The band of the antisymmetric C-H stretch of CH3 bonded to O (2 modes per cell) at the reacting site after the step O-HfCl3* + MeOH → O-HfCl2(OMe)* + HCl (earlier: HfCl4 binds at O-H and loses Cl as HCl) on α-cristobalite SiO2(101) with 4.9 single silanols per nm² (1.6 nm² cell) was studied in PBEsol (remark: such values missed their lab check in r2SCAN+rVV10; the product may have lower forms), where its harmonic vibrational frequency (intensity-weighted average) equals 3008 cm⁻¹.